Simulation summary

1. monoclinic YCuAl in C2/m, in the YCuZn lattice: r²SCAN+rVV10 near-Fermi-level density of states (DOS, window half-width ≈ 0.2 eV) 0.579 states/eV per atom